{"compound": "orthorhombic MgTi2O5(110) on monoclinic ScNbO4(010)", "method": "r²SCAN+rVV10 with HSE06 band edges", "ΔE_v (MgTi2O5 relative to ScNbO4) [eV]": 0.344, "ΔE_c (MgTi2O5 relative to ScNbO4) [eV]": -0.342}
{"compound": "tetragonal CdAs2(110) on tetragonal BaTiO3(210)", "method": "r²SCAN+rVV10 with HSE06 band edges", "ΔE_v (CdAs2 relative to BaTiO3) [eV]": 2.35, "ΔE_c (CdAs2 relative to BaTiO3) [eV]": -0.0291}
{"compound": "Pm-3m BaSnO3(110) on F-43m ZnSe(110)", "method": "r²SCAN+rVV10 with HSE06 band edges", "ΔE_v (BaSnO3 relative to ZnSe) [eV]": -2.69, "ΔE_c (BaSnO3 relative to ZnSe) [eV]": -2.44}
{"compound": "cubic AgBr(100) on cubic GaAs(100)", "method": "r²SCAN+rVV10 with HSE06 band edges", "ΔE_v (AgBr relative to GaAs) [eV]": -1.73, "ΔE_c (AgBr relative to GaAs) [eV]": -1.09}
{"compound": "hexagonal WSe2(0001) on cubic SrTiO3(100)", "method": "r²SCAN+rVV10 with HSE06 band edges", "ΔE_v (WSe2 relative to SrTiO3) [eV]": 1.89, "ΔE_c (WSe2 relative to SrTiO3) [eV]": -0.0273}
{"compound": "tetragonal KGa3(110) on cubic InP(111)A, fit 2", "method": "r²SCAN+rVV10 with HSE06 band edges", "ΔE_v (KGa3 relative to InP) [eV]": 0.894, "ΔE_c (KGa3 relative to InP) [eV]": 0.0316}
{"compound": "orthorhombic SiS2(110) on rhombohedral CdCN2(11-20), fit 3", "method": "r²SCAN+rVV10 with HSE06 band edges", "ΔE_v (SiS2 relative to CdCN2) [eV]": -1.76, "ΔE_c (SiS2 relative to CdCN2) [eV]": -1.48}
{"compound": "P-4m2 InGaAs2(100) [zincblende (110)] on P3221 SiO2(01-11)", "method": "r²SCAN+rVV10 with HSE06 band edges", "ΔE_v (InGaAs2 relative to SiO2) [eV]": 3.78, "ΔE_c (InGaAs2 relative to SiO2) [eV]": -3.53}
{"compound": "tetragonal ZrO2(101) on zircon-type NbBO4(100)", "method": "r²SCAN+rVV10 with HSE06 band edges", "ΔE_v (ZrO2 relative to NbBO4) [eV]": -0.429, "ΔE_c (ZrO2 relative to NbBO4) [eV]": 0.960}
{"compound": "R-3m TlErS2(0001) on I41/amd TiO2(101)", "method": "r²SCAN+rVV10 with HSE06 band edges", "remark": "4f levels left out", "ΔE_v (TlErS2 relative to TiO2) [eV]": 3.64, "ΔE_c (TlErS2 relative to TiO2) [eV]": 1.86}
{"compound": "rhombohedral RbNdS2(10-14) on tetragonal La2O2Te(103)", "method": "r²SCAN+rVV10 with HSE06 band edges", "remark": "4f levels left out", "ΔE_v (RbNdS2 relative to La2O2Te) [eV]": -1.35, "ΔE_c (RbNdS2 relative to La2O2Te) [eV]": -0.895}
{"compound": "orthorhombic Ag2SO4(001) on tetragonal AgLaOS(001), fit 2", "method": "r²SCAN+rVV10 with HSE06 band edges", "ΔE_v (Ag2SO4 relative to AgLaOS) [eV]": -1.14, "ΔE_c (Ag2SO4 relative to AgLaOS) [eV]": -0.370}
{"compound": "Pa-3 RuS2(100) on Fm-3m BaO(100)", "method": "r²SCAN+rVV10 with HSE06 band edges", "ΔE_v (RuS2 relative to BaO) [eV]": -0.768, "ΔE_c (RuS2 relative to BaO) [eV]": -2.25}
{"compound": "trigonal La2O2Se(0001) on rhombohedral RbTmO2(0001)", "method": "r²SCAN+rVV10 with HSE06 band edges", "remark": "4f levels left out", "ΔE_v (La2O2Se relative to RbTmO2) [eV]": -2.12, "ΔE_c (La2O2Se relative to RbTmO2) [eV]": -3.97}
{"compound": "rhombohedral RbLaS2(10-14) on tetragonal BaTiO3(100)", "method": "r²SCAN+rVV10 with HSE06 band edges", "ΔE_v (RbLaS2 relative to BaTiO3) [eV]": 1.44, "ΔE_c (RbLaS2 relative to BaTiO3) [eV]": 1.58}
{"compound": "hexagonal BN(0001) on monoclinic CaGa4O7(20-1)", "method": "r²SCAN+rVV10 with HSE06 band edges", "ΔE_v (BN relative to CaGa4O7) [eV]": 0.163, "ΔE_c (BN relative to CaGa4O7) [eV]": 1.20}